Simulation summary

the transition state of the gas-phase reaction Al(CH3CH(CH3)O)(CH3)2 + SiH3OH → Al(CH3CH(CH3)O)(OSiH3)(CH3) + CH4 (singlet path; second reactant: a molecular model of a lone silanol, in its smallest model; surface modeled: silica) was studied in ωB97X-D3(BJ), where its Al-C distance (breaking bond) equals 2.10 Å, its Al-C Mayer bond order (breaking bond) equals 0.74, its H-O distance (breaking bond) equals 1.15 Å, its H-O Mayer bond order (breaking bond) equals 0.50, its Al-O distance (forming bond) equals 1.89 Å and its Al-O Mayer bond order (forming bond) equals 0.57.
Within ωB97X-D3(BJ), gaseous Al(iBu)3 (name: triisobutylaluminium (TIBA)) is found to have a Al-C distance (center to ligand) of 1.964 Å and a C-Al-C angle of 120 degrees.
Within ωB97X-D3(BJ), the gas-phase reaction Al(CH3CH(CH3)O)(CH3)2 + cyclo[CH2SiH2CH2SiH2] → Al(CH2SiH2CH2SiH2CH3)(CH3CH(CH3)O)(CH3) (second reactant: a molecular model of a carbosilane ring of two Si; surface modeled: a low-k organosilicate) is found to have a Al-C distance (reacting bond in the first reactant) of 1.95 Å, a Al-C Mayer bond order (reacting bond in the first reactant) of 1.08, a Hirshfeld charge on the Al in the first reactant of 0.61 e, a Si-C distance (reacting bond in the second reactant) of 1.89 Å, a Si-C Mayer bond order (reacting bond in the second reactant) of 1.03 and a Hirshfeld charge on the Si at the reaction site in the second reactant of 0.34 e.
Within ωB97X-D3(BJ), the transition state of the gas-phase ligand exchange Pt(MeCp)(CH3)3 + AlH(CH3)2 → PtH(MeCp)(CH3)2 + Al(CH3)3 (step 2 of the 2-step singlet mechanism) is found to have a Al-C distance (bond that the reaction forms) of 2.00 Å and a Al-C Mayer bond order (bond that the reaction forms) of 0.93.
Within ωB97X-D3(BJ), the pre-reaction complex of the gas-phase ligand exchange Al(CH3)2Cl + SiH2Cl2 → AlH(CH3)Cl + SiHCl2CH3 (singlet state) is found to have a Al-C distance (bond that the reaction breaks) of 1.94 Å, a Al-C Mayer bond order (bond that the reaction breaks) of 1.10, a Si-H distance (bond that the reaction breaks) of 1.47 Å, a Si-H Mayer bond order (bond that the reaction breaks) of 0.95, a Al-H distance (bond that the reaction forms) of 3.44 Å and a Al-H Mayer bond order (bond that the reaction forms) of 0.00.
Within ωB97X-D3(BJ), the gas-phase reaction Al(CH3CH(CH3)O)(CH3)2 + Si(CH3)(OSiH3)3 → Al(CH3)3 + Si(OSiH3)3(OCH(CH3)2) (second reactant: a molecular model of a methyl; surface modeled: a low-k organosilicate) is found to have a Al-C distance (new bond in the first product) of 1.96 Å, a Al-C Mayer bond order (new bond in the first product) of 1.06, a Hirshfeld charge on the Al in the first product of 0.59 e, a Si-O distance (new bond in the second product) of 1.62 Å, a Si-O Mayer bond order (new bond in the second product) of 1.22 and a Hirshfeld charge on the Si at the reaction site in the second product of 0.60 e.
gaseous AlMe2(Me-amd)⁻ (doublet, anion of: (N,N'-dimethylacetamidinato)dimethylaluminium) was studied in ωB97X-D3(BJ) (remark: the ion is at best metastable), where its Al-C distance (center to ligand) equals 2.003 Å, its Al-N distance (center to ligand) equals 1.884 Å, its C-Al-C angle equals 110 degrees, its smallest C-Al-N angle equals 116 degrees, its largest C-Al-N angle equals 119 degrees and its N-Al-N angle equals 73 degrees.
the product complex of the gas-phase ligand exchange Mo(CH2CHCH2)Cp(CO)2 + AlH3 → MoHCp(CO)2 + AlH2(CH2CHCH2) (singlet state) was studied in ωB97X-D3(BJ), where its Al-C distance (bond that the reaction forms) equals 1.97 Å and its Al-C Mayer bond order (bond that the reaction forms) equals 1.06.
Within ωB97X-D3(BJ), an intermediate of the gas-phase ligand exchange Ir(CH2CHCH2)(CO)3 + AlH3 → IrH(CO)3 + AlH2(CH2CHCH2) (singlet, with both the old and the new bonds, off the path) is found to have a Al-C distance (bond that the reaction forms) of 1.97 Å and a Al-C Mayer bond order (bond that the reaction forms) of 1.06.
gaseous AlMe2(StBu)⁺ (doublet, cation of: (tert-butanethiolato)dimethylaluminium) was studied in ωB97X-D3(BJ), where its Al-C distance (center to ligand) equals 1.924 Å, its Al-S distance equals 2.355 Å, its C-Al-C angle equals 139 degrees and its C-Al-S angle equals 110 degrees.
the product complex of the gas-phase ligand exchange Ir(MeCp)(chd) + Al(CH3)3 → Ir(CH3)(chd) + Al(MeCp)(CH3)2 (singlet; chd: 1,3-cyclohexadiene) was studied in ωB97X-D3(BJ), where its Al-C distance (bond that the reaction forms) equals 2.19 Å and its Al-C Mayer bond order (bond that the reaction forms) equals 0.70.
Within ωB97X-D3(BJ), an intermediate of the gas-phase ligand exchange Ru(C2H5)Cp(CO)2 + AlCl3 → Ru(C2H5)Cl(CO)2 + AlCpCl2 (singlet, both breaking and forming bonds present) is found to have a Al-C distance (bond that the reaction forms) of 1.99 Å and a Al-C Mayer bond order (bond that the reaction forms) of 1.07.
gaseous AlMe2(NEtMe)⁻ (doublet, anion of: (ethylmethylamido)dimethylaluminium) was studied in ωB97X-D3(BJ) (remark: the ion is at best metastable), where its Al-C distance (center to ligand) equals 2.005 Å, its Al-N distance equals 1.854 Å, its C-Al-C angle equals 113 degrees and its C-Al-N angle equals 110 degrees.
the reactant complex of the gas-phase ligand exchange Mo(CH2CHCH2)Cp(CO)2 + AlCl3 → Mo(CH2CHCH2)Cl(CO)2 + AlCpCl2 (singlet state) was studied in ωB97X-D3(BJ), where its Al-C distance (bond that the reaction forms) equals 4.10 Å and its Al-C Mayer bond order (bond that the reaction forms) equals 0.00.
Within PBE0-D3(BJ), gaseous [Al(tBu)3]2 is found to have a Al-C distance (centre to ligand) of 2.010 Å, an intrinsic atomic orbital charge on the central Al of 0.97 e, a Bader charge on the central Al of 2.25 e and a distance between the two central atoms of 4.848 Å.
Within ωB97X-D3(BJ), the reactant complex of the gas-phase reaction Al(CH3CH(CH3)O)(CH3)2 + Si(OH)(NH2)3 → Al(CH3CH(CH3)O)(OSi(NH2)3)(CH3) + CH4 (singlet; second reactant: a molecular model of a silanol on nitride; surface modeled: silicon nitride) is found to have a Al-C distance (bond that the reaction breaks) of 1.97 Å, a Al-C Mayer bond order (bond that the reaction breaks) of 1.07, a H-O distance (bond that the reaction breaks) of 0.99 Å, a H-O Mayer bond order (bond that the reaction breaks) of 0.86, a Al-O distance (bond that the reaction forms) of 3.44 Å and a Al-O Mayer bond order (bond that the reaction forms) of 0.00.
the product-side complex on the gas-phase pathway from Al(CH3)3 + Si(NH2)(OSiH3)3 to Al(CH3)2(NH2) + Si(CH3)(OSiH3)3 (singlet; second reactant: a molecular model of an amino group on oxide; surface modeled: silicon oxynitride) was studied in ωB97X-D3(BJ), where its Al-C distance (bond that the reaction breaks) equals 3.49 Å, its Al-C Mayer bond order (bond that the reaction breaks) equals 0.03, its Si-N distance (bond that the reaction breaks) equals 4.13 Å, its Si-N Mayer bond order (bond that the reaction breaks) equals 0.00, its Al-N distance (bond that the reaction forms) equals 1.91 Å and its Al-N Mayer bond order (bond that the reaction forms) equals 0.73.
Within PBE0-D3(BJ), gaseous [AlMe2(OEt)]2 is found to have a Al-C distance (centre to ligand) of 1.957 Å, a Al-O distance (centre to ligand) of 1.853 Å, an intrinsic atomic orbital charge on the central Al of 1.23 e, a Bader charge on the central Al of 2.41 e and a distance between the two central atoms of 2.809 Å.
Within ωB97X-D3(BJ), gaseous AlMe(SMe)⁺ (singlet, cation of: (methanethiolato)(methyl)aluminium) is found to have a Al-C distance (center to ligand) of 1.906 Å, a Al-S distance of 2.096 Å and a C-Al-S angle of 178 degrees.
gaseous AlMe2(NH2)⁺ (doublet, cation of: amidodimethylaluminium) was studied in ωB97X-D3(BJ), where its Al-C distance (center to ligand) equals 1.924 Å, its Al-N distance equals 1.964 Å, its C-Al-C angle equals 144 degrees and its C-Al-N angle equals 108 degrees.
Within ωB97X-D3(BJ), a ligand-transfer intermediate in the gas-phase reaction Ga(CH3)3 + AlI3 → Ga(CH3)2I + Al(CH3)I2 (singlet, both breaking and forming bonds present) is found to have a Al-C distance (bond that the reaction forms) of 2.04 Å and a Al-C Mayer bond order (bond that the reaction forms) of 0.83.
Within PBE0-D3(BJ), gaseous Al(CH3CH(CH2)CH3)2(hfac) (hfac: hexafluoroacetylacetonate) is found to have a Al-C distance (centre to ligand) of 1.957 Å, a shortest Al-O distance (centre to ligand) of 1.875 Å, a longest Al-O distance (centre to ligand) of 1.882 Å, an intrinsic atomic orbital charge on the central Al of 1.16 e and a Bader charge on the central Al of 2.40 e.
Within ωB97X-D3(BJ), the reactant complex of the gas-phase ligand exchange Ti(CH3)2Cp2 + AlH3 → TiH(CH3)Cp2 + AlH2(CH3) (singlet state) is found to have a Al-C distance (bond that the reaction forms) of 2.34 Å and a Al-C Mayer bond order (bond that the reaction forms) of 0.38.
gaseous AlMe(NiPr2)⁻ (singlet, anion of: (diisopropylamido)(methyl)aluminium) was studied in ωB97X-D3(BJ), where its Al-C distance (center to ligand) equals 2.060 Å, its Al-N distance equals 1.885 Å and its C-Al-N angle equals 107 degrees.